Calculated properties

[LAK on r2SCAN geometries] amorphous form of In2O3, O atom (bonded to 4 In; 3.00 Å from the defect) at an O vacancy holding one H (charge +1; as H on metal; the missing O was bonded to 4 In; nearest metals In at 2.0 Å, In at 2.4 Å, In at 2.5 Å, In at 2.6 Å and In at 3.4 Å) (remark: such values missed their lab check; a learned potential made the glass): ¹⁷O quadrupolar coupling constant C_Q = -0.89 MHz
[HSE06 on r2SCAN geometries] amorphous In-Zn oxide (In:Zn = 1:2), O atom (bonded to 2 In and 2 Zn at 2.02 to 2.33 Å), defect-free, quenched sample 3 (remark: such values missed their lab check; a learned potential made the glass): ¹⁷O quadrupolar coupling constant C_Q = 1.59 MHz
[LAK on r2SCAN geometries] amorphous In-Ga-Zn-O (In:Ga:Zn = 1:4:1), O atom (bonded to 1 In, 1 Ga and 1 Zn; to 1 In, 2 Ga and 1 Zn without the defect; 3.73 Å from the defect) at an O vacancy holding two H (charge 0; as two H on metals; the missing O was bonded to 2 Ga and 1 Zn; nearest metals Ga at 1.8 Å, Ga at 2.4 Å, Zn at 2.6 Å, Ga at 3.0 Å and Ga at 3.6 Å) (remark: such values missed their lab check; a learned potential made the glass; includes a lasting rearrangement of the glass): ¹⁷O quadrupolar coupling constant C_Q = 3.46 MHz
[HSE06 on r2SCAN geometries] non-crystalline In-Ga oxide of metal composition In:Ga = 1:5, O atom (bonded to 3 Ga; 3.05 Å from the defect) at an O vacancy holding one H (charge +1; as H on metal; the missing O was bonded to 4 Ga; nearest metals Ga at 1.9 Å, Ga at 2.2 Å, Ga at 2.3 Å, Ga at 2.5 Å and Ga at 3.3 Å) (remark: such values missed their lab check; a learned potential made the glass; the sign means little, as η is near 1): ¹⁷O quadrupolar coupling constant C_Q = -5.22 MHz
[HSE06 on r2SCAN geometries] amorphous In-Ga-Zn-O (In:Ga:Zn = 2:1:3), O atom (bonded to 3 In at 2.09 to 2.14 Å), pristine, quenched model 6 (remark: such values missed their lab check; a learned potential made the glass): ¹⁷O quadrupolar coupling constant C_Q = 5.53 MHz
[r2SCAN] non-crystalline In-Ga oxide of metal composition In:Ga = 3:1, O atom (bonded to 2 In and 1 Ga at 1.82 to 2.12 Å), pristine, quenched model 6 (remark: such values missed their lab check; a learned potential made the glass): ¹⁷O quadrupolar coupling constant C_Q = 2.76 MHz, EFG asymmetry parameter η = 0.33
[r2SCAN] amorphous In-Ga-Zn-O (In:Ga:Zn = 4:1:1), O atom (bonded to 4 In at 2.12 to 2.28 Å), pristine, quenched model 7 (remark: such values missed their lab check; a learned potential made the glass): ¹⁷O quadrupolar coupling constant C_Q = 1.95 MHz, EFG asymmetry parameter η = 0.66
[r2SCAN] non-crystalline Ga-Zn oxide of metal composition Ga:Zn = 5:1, O atom (bonded to 3 Ga; 2.07 Å from the defect) at an O vacancy (charge 0; the missing O was bonded to 3 Ga; nearest metals Ga at 1.5 Å, Ga at 1.6 Å, Ga at 2.3 Å, Ga at 3.4 Å and Ga at 3.4 Å) (remark: such values missed their lab check; a learned potential made the glass): ¹⁷O quadrupolar coupling constant C_Q = 5.78 MHz, EFG asymmetry parameter η = 0.71
[HSE06 on r2SCAN geometries] amorphous In-Ga-Zn oxide (In:Ga:Zn = 2:3:1), O atom (bonded to 1 In and 2 Ga; 2.70 Å from the defect) at an O vacancy holding one H (charge +1; as H on metal; the missing O was bonded to 2 In and 2 Ga; nearest metals Ga at 1.9 Å, Ga at 2.4 Å, In at 2.4 Å, In at 2.8 Å and In at 3.4 Å) (remark: such values missed their lab check; a learned potential made the glass): ¹⁷O quadrupolar coupling constant C_Q = 4.94 MHz
[HSE06 on r2SCAN geometries] non-crystalline In-Ga oxide of metal composition In:Ga = 1:1, O atom (bonded to 3 In; 3.59 Å from the defect) at interstitial H (charge -1; as a hydroxyl; nearest metals Ga at 2.3 Å, Ga at 2.5 Å, In at 2.5 Å, In at 3.2 Å and In at 3.2 Å) (remark: such values missed their lab check; a learned potential made the glass; metals trap two of the electrons, and in HSE06 such forms are almost never as stable as charge +1; includes a lasting rearrangement of the glass): ¹⁷O quadrupolar coupling constant C_Q = 5.69 MHz
[HSE06 on r2SCAN geometries] amorphous form of Ga2O3, O atom (bonded to 3 Ga; 3.81 Å from the defect) at an O vacancy holding two H (charge +2; as one H on metal and a hydroxyl; the missing O was bonded to 3 Ga; nearest metals Ga at 1.9 Å, Ga at 2.3 Å, Ga at 2.5 Å, Ga at 2.7 Å and Ga at 2.9 Å) (remark: such values missed their lab check; a learned potential made the glass): ¹⁷O quadrupolar coupling constant C_Q = 5.26 MHz
[r2SCAN] non-crystalline In-Zn oxide of metal composition In:Zn = 5:1, O atom (bonded to 2 In and 2 Zn; 3.53 Å from the defect) at an O vacancy holding one H (charge +1; as H on metal; the missing O was bonded to 4 In; nearest metals In at 2.0 Å, In at 2.3 Å, In at 2.5 Å, In at 2.9 Å and Zn at 3.4 Å) (remark: such values missed their lab check; a learned potential made the glass): ¹⁷O quadrupolar coupling constant C_Q = 2.90 MHz, EFG asymmetry parameter η = 0.72